Simulation summary

tetragonal Ba2Bi (No. 139) was studied in DFT-PBEsol, where its G-modulus equals 14 GPa and its Young's modulus of elasticity equals 36 GPa.
triclinic LiSr15Cu8Ir8O48 (No. 1) was studied in r²SCAN+U, where its G-modulus equals 53 GPa and its Young's modulus of elasticity equals 139 GPa.
Within r²SCAN+rVV10, InAsSe (P21/m) is found to have a G-modulus of 20 GPa and a Young's modulus of elasticity of 49 GPa.
Within DFT (r2SCAN), monoclinic CaSbO3 (No. 14) is found to have a G-modulus of 62 GPa and a Young's modulus of elasticity of 163 GPa.
Within r²SCAN+rVV10, orthorhombic Sc3Se4 (No. 65) is found to have a G-modulus of 48 GPa and a Young's modulus of elasticity of 116 GPa.
Within DFT (r2SCAN), orthorhombic SrIr2B2 (No. 70) is found to have a G-modulus of 73 GPa and a Young's modulus of elasticity of 193 GPa.
monoclinic Ca2MoO5 (No. 5) was studied in DFT (r2SCAN), where its G-modulus equals 31 GPa and its Young's modulus of elasticity equals 82 GPa.
Within r²SCAN+rVV10, cubic Tl3TaSe4 (No. 217) is found to have a G-modulus of 8 GPa and a Young's modulus of elasticity of 21 GPa.